Calculated properties

formula, space group, case, theory, remark, result
Mo4W3, "Fmm2, no. 42", -0.8% [001] uniaxial strain, EAM (force field), -, "energy relative to the unstrained cell 1.123 meV/atom; uniaxial stress, positive in tension -2.844 GPa"
Ti4W5, "P-3m1, no. 164", (10-10) in-plane biaxial strain of +2%, PET-OMAD-S (machine-learned potential), -, "energy relative to the unstrained cell 7.077 meV/atom; mean in-plane stress, positive in tension 3.678 GPa"
Ga3In2N5, "R3m, no. 160", +1% [11-20] uniaxial strain, GFN1-xTB (tight binding), -, "energy relative to the unstrained cell 0.484 meV/atom; uniaxial stress, positive in tension 1.090 GPa"
α-CoNaO2, -, +1% [1-100] uniaxial strain, WC, -, "energy relative to the unstrained cell 0.774 meV/atom; uniaxial stress, positive in tension 2.646 GPa"
C5CrMo2W2, "Amm2, no. 38", "-4.5% equibiaxial strain in (001), other strain components zero", PET-OMat-S (machine-learned potential), -, "energy relative to the unstrained cell 132.1 meV/atom; mean in-plane stress, positive in tension -51.93 GPa"
BaCaPb4, Pnma, +3% biaxial strain in the (010) plane, HSE06, doubtful, energy relative to the unstrained cell 10.52 meV/atom
Au5Cr, "Cmmm, no. 65", "-3.6% strain along [010], no Poisson relaxation", PET-OMat-S (machine-learned potential), -, "energy relative to the unstrained cell 9.492 meV/atom; uniaxial stress, positive in tension -4.263 GPa"
O6V2W, "P42/mnm, no. 136", -1.5% [100] uniaxial strain, PET-OMat-S (machine-learned potential), -, "energy relative to the unstrained cell 1.140 meV/atom; uniaxial stress, positive in tension -2.154 GPa"